Computed values

At the PBEsol+SOC level, Ga3Y (Pm-3m, No. 221) (fixed YAl3 cell) shows a computed band gap of 0.00 eV. At the rev-vdW-DF2 level, ordered MoSe0.5Te1.5 (Imm2, No. 44) ((010) in-plane biaxial strain of +1%) shows a computed smallest direct gap of 0.795 eV. At the r²SCAN level, Al2Ga6TeSe7 (P3m1, No. 156) (under 8 GPa pressure) shows a computed band gap of 0.24 eV. According to MACE-MPA-0+D3(BJ) (machine-learned potential), Cd2AsBr (P3m1) (-0.5% biaxial strain in the (0001) plane) has an energy relative to the unstrained cell of 0.360 meV/atom and a mean in-plane stress, positive in tension of -0.372 GPa.